HSE06 hybrid DFT gives Ti3Mo2Al (No. 123) a lowest zone-centre optic mode frequency (negative when imaginary) of 86.79 cm-1.
HSE06 hybrid DFT predicts that Ni3Si (No. 221) (-1% [110] uniaxial strain) has a lowest zone-centre optic mode frequency (negative when imaginary) of 204.8 cm-1.
DFT (PBEsol) predicts that Be2Cd2S3Se (P3m1) has a lowest zone-centre optic mode frequency (negative when imaginary) of 37.55 cm-1.
GAM predicts that MgPd3Pt2 (P-3m1) has a lowest zone-centre optic mode frequency (negative when imaginary) of 94.68 cm-1.
DFT (PBEsol) predicts that HfZrAsP (No. 187) has a lowest zone-centre optic mode frequency (negative when imaginary) of 90.07 cm-1, a phonon-induced electrical resistivity parallel to the basal plane at 300 K of 20.43 μΩ·cm, a phonon-induced electrical resistivity in the c direction at 300 K of 30.89 μΩ·cm, an electron-phonon coupling strength λ of 0.152 and an electron MFP at 300 K of 14.65 nm.
PET-MAD-S 1.6 (machine-learned potential) predicts that Al5P2AsBi2 (No. 119) has a lowest zone-centre optic mode frequency (negative when imaginary) of 42.66 cm-1.
HSE06 hybrid DFT predicts that MgPbCdZnTe4 (No. 10) has a lowest zone-centre optic mode frequency (negative when imaginary) of -68.12 cm-1.
PET-OMat-S (machine-learned potential) predicts that L12 NbRu3 (Pm-3m) (-1.6% biaxial strain in the (111) plane) has a lowest zone-centre optic mode frequency (negative when imaginary) of 115.4 cm-1.
DFT (PBEsol) gives half-Heusler ZrPtPb a lowest zone-centre optic mode frequency (negative when imaginary) of 142.7 cm-1, a mean electronic dielectric constant ε_∞ of 19.70, an average lattice thermal conductivity at 300 K of 11.12 W/(m K), an orientation-averaged phonon thermal conductivity at 300 K for isotopically pure material of 11.27 W/(m K), a polarization-averaged long-wavelength refractive index of 4.438 and a linear birefringence (e-ray index minus o-ray index) of 0.000.
DFT (PBEsol) predicts that Mg2Zn3STe4 (No. 160) has a lowest zone-centre optic mode frequency (negative when imaginary) of 22.24 cm-1.
r2SCAN meta-GGA predicts that Ga3AlBP5 (No. 44) has a lowest zone-centre optic mode frequency (negative when imaginary) of 84.56 cm-1, an average lattice thermal conductivity at 300 K of 28.33 W/(m K) and an orientation-averaged phonon thermal conductivity at 300 K for isotopically pure material of 29.52 W/(m K).
r2SCAN meta-GGA gives Ga3P2Bi (P3m1) (remark: metallic, and in good metals electrons carry most of the heat; the lattice part leaves out scattering by electrons, so may be too high) a lowest zone-centre optic mode frequency (negative when imaginary) of 39.07 cm-1, an average lattice thermal conductivity at 300 K of 9.605 W/(m K), a κ_L (⊥ c, 300 K) of 11.62 W/(m K) and an orientation-averaged phonon thermal conductivity at 300 K for isotopically pure material of 9.741 W/(m K).
HSE06 hybrid DFT gives Ca2InGaP2 (No. 99) (3 GPa) a lowest zone-centre optic mode frequency (negative when imaginary) of 66.80 cm-1.
Tersoff (force field) predicts that SiGe (No. 44) has a lowest zone-centre optic mode frequency (negative when imaginary) of 181.1 cm-1.
rVV10 predicts that NaGaAs (C2/m) has a lowest zone-centre optic mode frequency (negative when imaginary) of 73.76 cm-1.
DFT (PBEsol) predicts that LaNbSe4 (No. 15) has a lowest zone-centre optic mode frequency (negative when imaginary) of 40.82 cm-1.
r2SCAN meta-GGA predicts that MgWRh2 (No. 123) (under biaxial strain of +4.5% in the (100) plane) has a lowest zone-centre optic mode frequency (negative when imaginary) of 112.5 cm-1.
r2SCAN meta-GGA gives Ga4NAs3 (No. 25) a lowest zone-centre optic mode frequency (negative when imaginary) of 73.76 cm-1.
r2SCAN meta-GGA predicts that KCdYF6 (No. 149) has a lowest zone-centre optic mode frequency (negative when imaginary) of 53.48 cm-1, a mean electronic dielectric constant ε_∞ of 2.004, a polarization-averaged long-wavelength refractive index of 1.416 and a linear birefringence (e-ray index minus o-ray index) of -0.067.
PET-MAD-S 1.6 (machine-learned potential) gives BaSnSSe (Pmm2) a lowest zone-centre optic mode frequency (negative when imaginary) of -99.81 cm-1.
MACE-MPA-0+D3(BJ) (machine-learned potential) gives Nd2W2O9 (No. 2) a lowest zone-centre optic mode frequency (negative when imaginary) of 67.34 cm-1.
r2SCAN meta-GGA gives CdZn3S3Te (Cm) a lowest zone-centre optic mode frequency (negative when imaginary) of 30.92 cm-1.
HISS+SOC predicts that BeCdO2 (Pmn21) has a lowest zone-centre optic mode frequency (negative when imaginary) of 77.99 cm-1.
DFT (PBEsol) gives NaZnSeH (R-3m) (+1.5% biaxial strain in the (11-20) plane) a lowest zone-centre optic mode frequency (negative when imaginary) of 45.22 cm-1, a mean electronic dielectric constant ε_∞ of 5.204 and a polarization-averaged long-wavelength refractive index of 2.281.